Calculated properties

Within LAK on r²SCAN geometries, an O vacancy holding one H (charge 0; as H on metal; the missing O was bonded to 2 In and 1 Ga; nearest metals Ga at 1.6 Å, In at 2.3 Å, In at 3.2 Å, Ga at 3.3 Å and In at 3.6 Å) in a-InGaZnO$_{4}$ (low density, 4.75 g/cc) (remark: not checked against measurements; a learned potential made the glass; this form is never the stable one in HSE06) is found to have a standard deviation of the full EPR spectrum due to In, Ga and H hyperfine splittings of 813.0 mT, a root-mean-square width of the entire electron spin resonance spectrum arising from indium, gallium and hydrogen hyperfine interactions (neglecting the nucleus that broadens it most) of 29.3 mT and a spin participation ratio (as a fraction of a cell of about 170 atoms) of 0.025.